Calculated properties

orthorhombic TiTaNbN₃ [Imm2], +1.2% biaxial strain in the (010) plane by DFT-r2SCAN => lattice constant a 3.097 Å, lattice constant b 4.320 Å, lattice constant c 9.450 Å, density 9.555 g/cm³, mean distance to the nearest neighbour 2.138 Å, shortest distance from Ta to its first shell of neighbours 2.173 Å
tetragonal CdHgSeTe [I-4m2] by Stillinger-Weber (force field) => volume 30.8 Å³/atom
cubic Mg₂HfTiO₆ [Fm-3m] by PET-OMAD-S (machine-learned potential) => volume 12.0 Å³/atom
trigonal Zr₂NbCN₂ [P-3m1], on the lattice of Zr2VCN2 by DFT-PBE => mean distance to the nearest neighbour 2.232 Å, mean distance from the Nb site to its 6 nearest neighbours 2.198 Å